First-principles data

Task: estimate the DFT-r2SCAN result for tetragonal B2BaIrRu (space group #119).
Answer: magnitude of the Ru quadrupole coupling constant 158 MHz, highest NQR transition frequency for Ru 47.3 MHz, electric field gradient V_zz at B 1.68 ×10²¹ V/m², boron electric field gradient (EFG) asymmetry parameter 0.03, magnitude of the B quadrupole coupling constant 1.65 MHz and highest NQR transition frequency for B 0.827 MHz

Task: estimate the r²SCAN+rVV10 result for trigonal Br6CsLaSr (space group #163).
Answer: magnitude of the Sr quadrupole coupling constant 1.52 MHz, highest NQR transition frequency for Sr 0.254 MHz, electric field gradient V_zz at La -1.02 ×10²¹ V/m², lanthanum electric field gradient (EFG) asymmetry parameter 0.00, magnitude of the La quadrupole coupling constant 5.08 MHz and highest NQR transition frequency for La 1.09 MHz